When gaseous Cr(CO)5(PF3)⁻ (doublet, anion of: pentacarbonyl(trifluorophosphine)chromium) is calculated with ωB97X-D3(BJ), the max. bond angle C-Cr-P is 178 deg.